low-density amorphous structure of InGaZnO4 at 5.53 grams per cubic centimetre, H atom (neighbours Zn at 1.65 Å (which has 3 O), In at 1.85 Å (4 O); nearest O at 2.74 and 2.88 Å) at interstitial H (charge -1; as H on metal; nearest metals Zn at 1.7 Å, In at 1.9 Å, Ga at 3.1 Å, Ga at 3.4 Å and Zn at 3.4 Å)
functional: r2SCAN
remark: such values missed their lab check, which had only other elements; a learned potential made the glass; usually not the lowest form at this charge
²H C_Q: 0.078 MHz
asymmetry η_Q of the quadrupole coupling tensor: 0.18